Computed values

## amorphous Si91B9 at 2.336 g/cm³
r2SCAN+rVV10 results
remark: a learned potential made the glass; this method failed its lab check; its conductivities tend to be low
Allen-Feldman thermal conductivity at 600 K: 0.860 W/(m·K)

## amorphous ScO (atomic ratio Sc:O = 40:60), carbon dopant on an oxygen site (CO)
DFT-HSE06 results
remark: this method failed its lab check; a learned potential made the glass
standard deviation over sites of the +1/-2 transition level above the valence band edge: 0.23 eV

## amorphous GaGeS (atomic ratio Ga:Ge:S = 20:50:30)
r2SCAN+rVV10 results
remark: a learned potential made the glass
isochoric specific heat capacity from harmonic phonons at 500 K: 0.404 J g⁻¹ K⁻¹
isochoric specific heat capacity from harmonic phonons at 600 K: 0.407 J g⁻¹ K⁻¹

## amorphous InMgAlOx (In:Mg:Al = 57:30:13)
r2SCAN+rVV10 results
remark: a learned potential made the glass; this method failed its lab check; its conductivities tend to be low
Allen-Feldman thermal conductivity at 600 K: 0.931 W/(m·K)